DFT results

Calculations on Tl4Cu3AgS4 (I-42m) with HSE06 (remark: doubtful: it includes the strain energy of another functional's geometry) yield a ΔH_mix relative to TlCuS (P4/nmm) and TlAgS (P4/nmm) of 16.62 meV atom⁻¹.